Calculated properties

formula; space group; case; method; result
Ca2MoO4; C2/m; -; r2SCAN+U; "largest local moment 1.13 μ_B; volume magnetization μ_0M 0.00 T; energy of the lowest non-ferromagnetic order relative to the ferromagnetic state -1 meV per magnetic atom"
Rb2(OH)2·H2O; Imm2; -; r2SCAN+rVV10; magnetic moment 0.0 μB/atom
MnFeAlB2; Cmcm; double counting: fixed, kelvin: 600; PBEsol+DMFT at 600 K with a fixed double counting, paramagnetic; "paramagnetic DMFT band gap 0.0 eV; DMFT mass enhancement 1/Z 2.3; γ_DMFT per f.u. 37.4 mJ/(mol K²); largest long-time local moment (z component, paramagnetic DMFT) 0.8 μ_B; highest DMFT-calculated instantaneous local moment along the quantization axis 1.99 μ_B"
TaFePb2O6; R3m; -; r2SCAN+U; computed VBM–CBM gap 2.6 eV
FePbO4; P2/c; -; r2SCAN+U; "crystal density 7.84 g/cc; energy relative to competing phases 118 meV/atom"
Ti2EuNaO6; Pmc2_1; -; DFT-r2SCAN; "largest local moment 5.98 μ_B; volume magnetization μ_0M 0.62 T; energy of the lowest non-ferromagnetic order relative to the ferromagnetic state 0.0 meV per magnetic atom"
Sc2LuHoO6; Amm2; -; optB86b-vdW; crystal density 7.50 g/cc
CoCa2O3; Fddd; -; r2SCAN+U; "crystal density 4.22 g/cc; energy relative to competing phases 56 meV/atom"
Hf2NSe2; P-3m1; -; r2SCAN+rVV10; E_form -1.6 eV per atom
PdGeS; Cc; -; DFT-HSE06; computed direct band gap 1.41 eV
Mn3RuH; Cmcm; -; DFT-r2SCAN; E_form -0.1 eV per atom
YbRbBr3; P4/mbm; -; r2SCAN+rVV10; magnetic moment 0.0 μB/atom
BiLiPoBr2; R3m; -; optB86b-vdW; E_form -0.9 eV per atom
Mo3Mg2BaO12; R-3c; -; r2SCAN+U; crystal density 3.55 g/cc
YRb3Cl6; Fm-3m; -; an optimally tuned hybrid (PBE-based); "tuned short-range exact-exchange mixing parameter 50.1 %; quadratic spread of the Wannier function used to tune the functional 1.41 Å²"
Tl2ThPo3; C2/m; -; r2SCAN+rVV10; volume 39 Å^3/atom